[r²SCAN+U] Co1 Ga3 Na3 O8 (space group R-3m): average QTAIM charge of Na = 0.87 e, average QTAIM charge of Co = 1.65 e, average QTAIM charge of Ga = 1.96 e, average QTAIM charge of O = -1.27 e
[r²SCAN+U] Cs1 F6 Fe1 V1 (space group Imma): average QTAIM charge of Cs = 0.95 e, average QTAIM charge of Fe = 1.62 e, average QTAIM charge of V = 2.12 e, average QTAIM charge of F = -0.78 e
[r²SCAN+U] Cu1 Mn1 Np2 O8 (space group P-1): average QTAIM charge of Cu = 1.28 e, average QTAIM charge of Mn = 1.87 e, average QTAIM charge of Np = 2.80 e, average QTAIM charge of O = -1.09 e
[r2SCAN meta-GGA] Y5Ta2C7 (space group Cmmm): average QTAIM charge of Y = 1.72 e, average QTAIM charge of Ta = 1.33 e, average QTAIM charge of C = -1.61 e
[r2SCAN meta-GGA] Pd2Pt2SeS3 (space group P-4m2): average QTAIM charge of Pd = 0.30 e, average QTAIM charge of Pt = 0.31 e, average QTAIM charge of Se = -0.21 e, average QTAIM charge of S = -0.34 e
[r2SCAN meta-GGA] Nb2 Zr1 (space group P6_3/mmc): average QTAIM charge of Zr = 1.13 e, average QTAIM charge of Nb = -0.57 e
[r2SCAN meta-GGA] Ag1 Ru2 Sc3 (space group P4/mmm): average QTAIM charge of Sc = 1.49 e, average QTAIM charge of Ru = -1.69 e, average QTAIM charge of Ag = -1.10 e
[r²SCAN+rVV10] K2 Rb1 Te4 U1 (space group P2/m): average QTAIM charge of Rb = 0.75 e, average QTAIM charge of K = 0.80 e, average QTAIM charge of U = 1.79 e, average QTAIM charge of Te = -1.04 e
[r²SCAN+rVV10] Bi2Sb2Te3Se3 (space group R3m): average QTAIM charge of Bi = 0.98 e, average QTAIM charge of Sb = 0.74 e, average QTAIM charge of Te = -0.37 e, average QTAIM charge of Se = -0.78 e
[r2SCAN meta-GGA] BaAg2Ta2O7 (space group I4/mmm): average QTAIM charge of Ag = 0.64 e, average QTAIM charge of Ba = 1.58 e, average QTAIM charge of Ta = 3.02 e, average QTAIM charge of O = -1.27 e
[r2SCAN meta-GGA] Mn2MoAl (space group Fm-3m): average QTAIM charge of Mn = -0.09 e, average QTAIM charge of Mo = -0.35 e, average QTAIM charge of Al = 0.53 e
[r2SCAN meta-GGA] Fe1 In3 Sc4 (space group P4/mmm): average QTAIM charge of Sc = 1.32 e, average QTAIM charge of Fe = -1.55 e, average QTAIM charge of In = -1.25 e
[r2SCAN meta-GGA] As4 Au1 Pt3 Sr2 (space group P-4m2): average QTAIM charge of Sr = 1.45 e, average QTAIM charge of Pt = -0.72 e, average QTAIM charge of Au = -0.39 e, average QTAIM charge of As = -0.09 e
[r²SCAN+rVV10] C11H9ClN4O4 (space group P-1): average QTAIM charge of C = 0.46 e, average QTAIM charge of H = 0.27 e, average QTAIM charge of O = -0.88 e, average QTAIM charge of N = -0.91 e, average QTAIM charge of Cl = -0.23 e
[r2SCAN meta-GGA] Cu3 Hf4 Ir1 (space group Pmmm): average QTAIM charge of Hf = 1.44 e, average QTAIM charge of Ir = -2.20 e, average QTAIM charge of Cu = -1.18 e
[r2SCAN meta-GGA] LaYMn2Si2C (space group Cm): average QTAIM charge of La = 1.49 e, average QTAIM charge of Y = 1.74 e, average QTAIM charge of Mn = 0.42 e, average QTAIM charge of Si = -1.17 e, average QTAIM charge of C = -1.73 e